Within DFT-HSE06, a nickel substitutional on silicon (NiSi) in 4H-CSi in No. 186 (4H polytype, charge -2, spin 1, on the hexagonal site of Si, about C3v symmetry, nucleus: Ni with 4 C at 2.01 to 2.03 Å, part of the defect and with the most spin) (remark: transition-metal guests' couplings missed their lab check; much of the isotropic part may be the PAW potential's error; the orbital term is left out, and may be large) is found to have a principal ⁶¹Ni hyperfine value (smallest in size) of 17.5 MHz, a principal ⁶¹Ni hyperfine value (middle in size) of 17.5 MHz, a principal ⁶¹Ni hyperfine value (largest in size) of 71.4 MHz and a core-polarization part of the isotropic ⁶¹Ni hyperfine coupling of 69.4 MHz.